First-principles data

cubic SnNb3, Cd_Sn, 1 in 8 / SevenNet-l3i5 (machine-learned potential) / substitution energy 1.19 eV
monoclinic ZrHfO2STe [P21] / PBE (remark: doubtful: it includes the strain energy of another functional's geometry) / excess enthalpy over a mechanical mixture of P21 Zr2O2STe and P21 Hf2O2STe -0.483 meV/atom
rhombohedral Al2In5P7 [R3m], O_i^{0}, 42-atom cell, from the pure elements / PBE (remark: doubtful: it includes the strain energy of another functional's geometry) / E_form -2.05 eV
Sn2Ge5Si [P3m1], P substituting for Ge (site 1 of 5), 20% P / PBEsol / electronic density of states near the Fermi level (within about 0.4 eV) 0.343 states/eV per atom
trigonal Al6CuNi2Pt [P3m1], Si_Al (next to 6 Ni), 1 in 18 / r²SCAN / substitution energy 0.51 eV
ilmenite TiNiO3 [R-3] / HSEsol (remark: not the ground state) / calculated maximum gap around the Fermi energy 3.860 eV / calculated HOMO-LUMO energy gap ΔE_HL 3.860 eV / highest spin moment of any atom 1.681 μ_B; vs observed: ordered moment 2.2 μB (trigonal, for Ni, 4.2 K)
FeB-type TiSi [Pnma], (100) facet, 13.1 Å film / PBE / surface energy per unit area 2.33 J/m2
monoclinic BaPSe3 [P21/c], (010) facet, 8.1 Å film / PBE / electron affinity χ 4.17 eV
TiCoNiAl [P4mm] / LDA (remark: doubtful: it includes the strain energy of another functional's geometry) / ΔE_f -0.54 eV atom⁻¹
tetragonal AlGa2InAs4 [P-4m2], Va_As^{0} (next to 2 Ga and 2 In), 64-atom cell / r²SCAN / total spin magnetic moment of the cell 1 μ_B / highest spin moment of any atom 0.083 μ_B
orthorhombic GaAlIn2PAs3 [Pmm2] / HSE06 (remark: doubtful: it includes the strain energy of another functional's geometry) / excess enthalpy over a mechanical mixture of Pmm2 In2Ga2PAs3 and Pmm2 In2Al2PAs3 3.754 meV/atom
InScN2, (11-20) surface slab, about 7 Å thick / PBEsol / E_vac − E_VBM 4.65 eV
cubic GaAlNb6 [Pm-3] / PBEsol / electronic density of states near the Fermi level (within about 0.4 eV) 1.228 states/eV per atom
wurtzite GaP / WC / ΔE_f -0.38 eV atom⁻¹; vs observed: GaP (sphalerite, F-43m): formation enthalpy -24.4 kcal/mol (298 K, dissociation pressure)
monoclinic Bi2Se2S [P2/m] / PET-OMat-S+D3(BJ) (machine-learned potential) / V/N 27.5 Å³ per atom
AlGaN2, (11-20) surface slab, about 8 Å thick / PBEsol / E_vac − E_VBM 5.76 eV
tetragonal Ni3Co3FeGe [P4mm], Al_Fe, 1 in 4 / PBEsol / unit-cell edge length a 3.516 angstrom / unit-cell parameter c 6.981 angstrom / mean distance between the dopant and its 12 nearest neighbours 2.485 angstrom / change in cell volume per atom 0.433 %
rhombohedral TaTiC2 [R-3m], (11-20) facet, 7.7 Å film / WC / calculated energy gap 0.00 eV
hexagonal InS [P63/mmc], Sn_In, 1 in 16 / PBE+D3(BJ) / substitution energy 1.17 eV
orthorhombic WTa [Cmmm], (100) facet, 8.0 Å film / PBEsol / mean nearest-neighbour distance 2.667 angstrom / slab thickness d between the centres of the outermost atoms 6.241 angstrom / shortest nearest-neighbor distance 2.608 angstrom
B1 PbSe / MACE-MPA-0 (machine-learned potential) / longitudinal wave speed c_L in a polycrystal 3.047 km/s / transverse wave speed c_T in a polycrystalline solid 1.673 km/s / Debye temperature derived from elastic moduli 178.3 K; vs observed: longitudinal speed of sound 3220 m/s, or 3.22 km/s (NaCl type), transverse speed of sound 1750 m/s (300 K, ultrasonic pulse-echo), Debye temperature 138 K (cubic, single crystal)
cubic InAgPdLi [F-43m], (110) facet, 4.5 Å film / PBE (remark: doubtful: it includes the strain energy of another functional's geometry) / surface energy per unit area 0.79 J/m2
rhombohedral TiZrNO [R3m] / r²SCAN / electronic density of states near the Fermi level (within about 0.4 eV) 0.397 states/eV per atom
orthorhombic Ti3HfO8 [Cmmm] / SevenNet-l3i5 (machine-learned potential) / V/N 11.2 Å³ per atom